Ge–Si bond scission in aqueous GeH(SiH<sub>3</sub>)<sub>2</sub>-SiH<sub>3</sub>, a molecular model of SiGe, by H2O with the aid of NH<sub>3</sub>, 3 additional explicit water molecules, 1 M etchant, direct pathway without adduct formation; LC-ωPBE-D3(BJ)/SMD//B3LYP-D4 (remark: this method missed its lab check); Gibbs free energy of association of the separated reactants into the reactant complex at 25 °C 23.7 kJ mol⁻¹; Gibbs free energy ΔG of transition state 1 (where Ge–O forms, Ge–Si breaks and H is transferred) relative to the reactants at infinite separation at 25 °C 188.0 kJ mol⁻¹; free energy at 25 °C of the bond-cleaved intermediate with a new group on the centre, relative to the isolated reactants 162.2 kJ mol⁻¹; ΔG(separated reactants → TS2) at 25 °C (H transfer) 166.4 kJ mol⁻¹; G(product complex) − G(separated reactants) at 25 °C 44.9 kJ mol⁻¹
aqueous cleavage of the Si-N bond of Si(OPO(OH)2)(OH)2-NHSiH3 (a cluster model of nitride in phosphoric acid) by H2PO4⁻, extra explicit waters: 3, etchant: 1 M, mechanism: associative; LC-ωPBE-D3(BJ)/SMD//B3LYP-D4 (remark: this method missed its lab check); Gibbs free energy of association of the separated reactants into the reactant complex at 25 °C -41.2 kJ mol⁻¹; Gibbs free energy of the first transition state (Si-O bond formation) relative to the separated reactants at 25 °C -5.6 kJ mol⁻¹; relative Gibbs energy of the intermediate adduct (25 °C, separated reactants taken as zero) -46.4 kJ mol⁻¹; Gibbs free energy of TS2 (Si–N bond cleavage) relative to the separated reactants at 25 °C -31.4 kJ mol⁻¹; G(product complex) − G(separated reactants) at 25 °C -76.1 kJ mol⁻¹
aqueous reaction of H3PO4 with NbO(OH)2-NHNbO(OH)2 (a model cluster for the oxidised surface of niobium nitride) that breaks the Nb–N bond, 3 additional explicit water molecules, 1 M etchant, pathway in which the metal first binds the incoming group; r²SCAN-D4/SMD//B3LYP-D4 (remark: this method missed its lab check; includes the metal's uptake of water; the metal may hold too few waters; forms with a further bridge, which can be much lower, were left out); Gibbs free energy of association of the separated reactants into the reactant complex at 25 °C -74.1 kJ mol⁻¹; Gibbs free energy of the first transition state (Nb-O bond formation) relative to the separated reactants at 25 °C -62.7 kJ mol⁻¹; G(first intermediate) − G(separated reactants) at 25 °C (intermediate with the bond intact and a new non-water group on the metal) -71.2 kJ mol⁻¹; ΔG(separated reactants → TS2) at 25 °C (H transfer) -61.8 kJ mol⁻¹; G(INT2) − G(separated reactants) at 25 °C (bond intact, new non-aqua ligand on the metal) -106.3 kJ mol⁻¹; free energy at 25 °C of the third activated complex (cleavage of the Nb-N bond) with the separated reactants taken as zero -75.8 kJ mol⁻¹
aqueous cleavage of the Si-O bond of Si-OH at a corner of the cube Si8O12, whose other corners bear H (a cluster model of SiO2) by HF2⁻, extra explicit waters: 3, etchant: 1 M, mechanism: associative; PBE0-D3(BJ)/SMD//B3LYP-D4 (remark: this method missed its lab check); Gibbs free energy of association of the separated reactants into the reactant complex at 25 °C 21.4 kJ mol⁻¹; Gibbs free energy of the first transition state (Si-F bond formation) relative to the separated reactants at 25 °C 58.8 kJ mol⁻¹; ΔG(INT1, adduct) at 25 °C relative to separated reactants 41.5 kJ mol⁻¹; Gibbs free energy of TS2 (2 H transfers) relative to the separated reactants at 25 °C 59.8 kJ mol⁻¹; Gibbs free energy change from the separated reactants to the second intermediate, an adduct, at 25 °C 50.4 kJ mol⁻¹; free energy at 25 °C of the third activated complex (cleavage of the Si-O bond) with the separated reactants taken as zero 62.6 kJ mol⁻¹